Computed values

Calculations on TaTlSe4 (#187) with PET-OMat-S (machine-learned potential) (remark: doubtful: it includes the strain energy of another functional's geometry) yield a ΔH_f of -0.20 eV atom⁻¹.
Calculations on alpha-ZrSi (#62) (+3.38% shear deformation between [010] and [100]) with DFT-PBEsol yield an electronic density of states near the Fermi level (within about 0.2 eV) of 0.267 states/eV per atom, an E(ε) − E(0) of 9.376 meV per atom and a shear stress of 5.123 GPa.
Calculations on Hf2ZrS4Se2 (#156) ((0001) biaxial strain, ε = -0.5%) with PBE+D3(BJ) yield a m_e* of 0.48 m_e.
Calculations on Al3In2P2As3 (#160) (under 2 GPa) with AM05 yield a computed E_g^dir of 0.993 eV.
With PET-OMAD-S (machine-learned potential), we obtain for Ru6NbTa5 (#12) (under 6 GPa) an average volume per atom of 15.1 A^3/atom.
Calculations on GaP (R-3m) (+2.4% biaxial strain in the (0001) plane) with DFT-PBEsol (remark: doubtful) yield an average ε_∞ of 12.92 and a directionally averaged long-wavelength refractive index of 3.594. When unstrained GaP (F-43m) is measured, the electronic permittivity is 9.08 and the refractive index is 3.36 (at 640 nm).
Calculations on C5Si7 (#156) (under 3 GPa) with vdW-DF yield an electronic density of states near the Fermi level (within about 0.4 eV) of 0.175 states/eV per atom.
Calculations on CsCl-type CoSi with DFT (LDA) yield a net magnetic moment μ of 0.10 μB/atom.
Calculations on rock salt CdTe with DFT-PBEsol yield an electronic density of states near the Fermi level (within about 0.2 eV) of 0.434 states/eV per atom and an average electron speed at the Fermi level of 5.922 10⁵ m/s.
With DFT-PBE, we obtain for full-Heusler InScNi2 a computed energy gap of 0.00 eV.
Calculations on VSe (#225) (starting from the halite prototype) with DFT (LDA) (remark: not the ground state; doubtful: it includes the strain energy of another functional's geometry) yield a ΔH_f of -0.26 eV atom⁻¹.
Calculations on Cd2SSe (P-4m2) with DFT-PBEsol yield a computed energy gap of 0.61 eV.
Calculations on Al2TiLa3O9 (#123) ((001) biaxial strain, ε = +2%) with DFT-PBEsol yield a relative change in the (001) interplanar spacing of -1.573 %.
Calculations on NaCuB2Te4 (I422) (at 2 GPa) with DFT-PBE yield an electronic density of states near the Fermi level (within about 0.2 eV) of 0.129 states/eV per atom.
With DFT-PBEsol, we obtain for ordered In0.2Ga0.8As (#119) ((110) biaxial strain, ε = -2%) a lattice constant a of 4.059 Å, a lattice constant c of 28.22 Å, a crystallographic density D_x of 5.494 g/cm³, an average nearest-neighbor distance ⟨d_NN⟩ of 2.458 Å, a shortest In–X distance (X in the first shell) of 2.581 Å and a distance from In to its farthest first-shell neighbor of 2.581 Å.
With DFT-PBEsol, we obtain for In2Ag2Au3Sb3 (#12) (fixed Au3Ag2In2Bi3 cell) an electronic density of states near the Fermi level (within about 0.2 eV) of 0.440 states/eV per atom.
Calculations on Ba2ZrTiO6 (P4mm) (at 6 GPa) with rigid-ion Morse (force field) (remark: doubtful) yield an average volume per atom of 13.3 A^3/atom.
With DFT-PBEsol, we obtain for NiCoFe2 (#47) an average volume per atom of 10.8 A^3/atom.
Calculations on cubic SrTiO3 (Pm-3m) with DFT (LDA) yield an average ε_∞ of 6.367. Experimentally, it has an electronic permittivity of 6.1 (from refractive index squared).
Calculations on ordered W0.375Mo0.625N (#164) with PET-OMat-S (machine-learned potential) yield a ΔH_f of -0.42 eV atom⁻¹.
With r²SCAN+D3(BJ), we obtain for Bi2Mg2Cd (#164) an electronic density of states near the Fermi level (within about 0.2 eV) of 0.202 states/eV per atom.
Calculations on ordered Cd0.25Zn0.75O (#115) with MACE-MPA-0 (machine-learned potential) yield a ΔH_f of -1.45 eV atom⁻¹.
With MACE-MPA-0 (machine-learned potential), we obtain for Ru6GeSi2 (#189) a ΔH_f of -0.16 eV atom⁻¹.
Calculations on FeMnLa2O6 (#123) (under 5 GPa) with MACE-MPA-0 (machine-learned potential) yield an average volume per atom of 12.0 A^3/atom.